| Compound | Space group | Functional | Modulus of rigidity (G) [GPa] | Elastic modulus [GPa] |
|---|---|---|---|---|
| lead palladium titanium oxide (Pb16PdTi15O48) | I4mm | r²SCAN | 46 | 115 |
| Sn16Zn15OsAs24N8 | P1 | r²SCAN | 38 | 97 |
| titanium nitride (Ti4N5) | I4/m | r²SCAN | 169 | 409 |
| β-NaFeO2-type ZnGeN2 | - | r²SCAN+rVV10 | 103 | 262 |
| ThOSe | P4/nmm | r²SCAN+D4 | 66 | 169 |
| perovskite ScHoO3 | - | r²SCAN | 90 | 232 |
| potassium neodymium bromide (K2NdBr5) | Pnma | r²SCAN+rVV10 | 12 | 30 |
| calcium scandium platinum arsenide (Ca2ScPt7As3) | I-4m2 | r²SCAN+rVV10 | 50 | 134 |